Simulation summary

We ran DFT-r2SCAN on monoclinic disilver carbonate (uniaxial strain ε = -1% along [001]) (remark: doubtful) and found that its orientationally averaged effective hole mass (harmonic average) is 1.141 m_e. We ran mBJ on Cd3Mg3S2Se4 (P3m1) and found that its orientationally averaged effective hole mass (harmonic average) is 0.660 m_e. We ran rVV10 on C4H4I2ZnN2 (C2/c) (keeping the C4H4I2HgN2 lattice) and found that its orientationally averaged effective hole mass (harmonic average) is 0.733 m_e. We ran HSE06+D3(BJ) on C6F4Br2 (P21/c) (on the lattice of C6F4I2) (remark: doubtful) and found that its orientationally averaged effective hole mass (harmonic average) is 2.956 m_e. We ran r2SCAN+D3(BJ) on Hf4TiS5Se5 (P3m1) (remark: doubtful: the gap is so narrow that the bands may be inverted) and found that its orientationally averaged effective hole mass (harmonic average) is 0.277 m_e. When AgAuCdO2 (C2/c) is calculated with mBJ (remark: doubtful), the orientationally averaged effective hole mass (harmonic average) is 0.543 m_e. When Cs2Rb2HgSb2 (R-3m) (-1% biaxial strain parallel to (0001)) is calculated with DFT-PBEsol, the orientationally averaged effective hole mass (harmonic average) is 1.072 m_e, the energy relative to the unstrained structure is 0.766 meV/atom and the mean in-plane stress σ_∥ (positive = tensile) is -0.233 GPa. When BeCdHgTe3 (Cm) is calculated with DFT-PBEsol, the orientationally averaged effective hole mass (harmonic average) is 0.158 m_e, the Hill shear modulus is 19.37 GPa, the Hill Young's modulus E_H is 51.03 GPa, the ν (Hill average) is 0.318 and the isotropic aggregate V_P is 3.321 km/s. We ran DFT-PBEsol on tetragonal lutetium digermanate (remark: doubtful) and found that its orientationally averaged effective hole mass (harmonic average) is 2.460 m_e. We ran r2SCAN+D3(BJ) on C8H18N2Te4 (C2/m) (at 1 GPa) and found that its orientationally averaged effective hole mass (harmonic average) is 3.201 m_e. We ran r2SCAN+D3(BJ) on C2As4O4Se3 (C2/c) (remark: doubtful) and found that its orientationally averaged effective hole mass (harmonic average) is 1.131 m_e. We ran MGGAC on BaAgPSe4 (I-4) (keeping the BaAgPS4 lattice) and found that its orientationally averaged effective hole mass (harmonic average) is 3.127 m_e and its median optical transition energy is 6.188 eV.